rev-vdW-DF2 run on atomic N on the Ru(10-11) surface, the most weakly bound atom of an adsorbed layer of 10.6 N atoms/nm² (7 per cell), with the others left on the surface, most stable site (remark: metastable, as a structure with two adatoms bonded lies lower) finished: lowest of the three vibrational frequencies of N (host atoms fixed) = 304 1/cm, middle of the three vibrational frequencies of N (host atoms fixed) = 415 1/cm, N vib. freq. (fixed host, max. of 3 modes) = 431 1/cm
rev-vdW-DF2 run on saddle-point configuration for an inward N hop at the Al-terminated Al3Ti(110) surface, the weakest-bound atom of a 5.7 N atoms/nm² adlayer (4 per cell), others kept on the surface, between its most stable site within 2.15 Å below the surface and that 2.15–5 Å deep finished: lower of the two N vibrational frequencies perpendicular to the path (host atoms fixed) = 445 1/cm, larger of the two nitrogen normal-mode frequencies transverse to the reaction path with the host immobilized = 663 1/cm
rev-vdW-DF2 run on transition state for diffusion of N into the Al-terminated γ-TiAl(110) surface, indices of the four-atom cell, 1.5 N atoms/nm², between its most stable site up to 2.15 Å deep and that 2.15 to 5 Å deep finished: lower of the two N vibrational frequencies perpendicular to the path (host atoms fixed) = 409 1/cm, larger of the two nitrogen normal-mode frequencies transverse to the reaction path with the host immobilized = 647 1/cm
rev-vdW-DF2 run on atomic nitrogen incorporated interstitially just below the Si-terminated (10-12) facet of NbSi2, N coverage 9.8 atoms/nm² (10 per cell), most weakly bound atom at its most stable subsurface site within 2.15 Å of the surface, the rest staying adsorbed (remark: the layer reconstructs the surface, and other reconstructions may be lower) finished: lowest of the three vibrational frequencies of N (host atoms fixed) = 456 1/cm, middle of the three vibrational frequencies of N (host atoms fixed) = 667 1/cm, N vib. freq. (fixed host, max. of 3 modes) = 746 1/cm
rev-vdW-DF2 run on N incorporated interstitially just under the mixed Si–Ti termination of Ti5Si3(0001), N coverage 10.4 atoms/nm² (5 per cell), most weakly bound atom at its most stable subsurface site within 2.15 Å of the surface, the rest staying adsorbed (remark: metastable, as a structure with one of the layer's atoms under the surface lies lower) finished: lowest of the three vibrational frequencies of N (host atoms fixed) = 493 1/cm, middle of the three vibrational frequencies of N (host atoms fixed) = 508 1/cm, N vib. freq. (fixed host, max. of 3 modes) = 525 1/cm